Calculated properties

| compound | symmetry | system | method | remark | result |
|---|---|---|---|---|---|
| MnPb₂ | I4/mcm | - | PBEsol | not the ground state | density 11.60 g/cm³; mean distance to the nearest neighbour 2.890 Å; lattice constant a 6.935 Å; lattice constant c 5.586 Å; mean distance from Pb to its 15 nearest neighbours 3.374 Å |
| BaVO₂H | P4/mmm | neutral O self-interstitial (Oᵢ), 30-atom simulation cell | HISS | - | net spin moment of the cell 12 μB; largest spin moment on one atom 1.602 μB |
| (001)-oriented Mg₂Rh surface | Cmcm | 13.4 Å thin film | r2SCAN | - | work function 3.53 eV |
| stannite Cu₂HgSnTe₄ | - | Sb-on-Cu substitution (SbCu), 1 of 10 replaced | r2SCAN | - | theoretical gap between filled and empty levels 0.000 eV |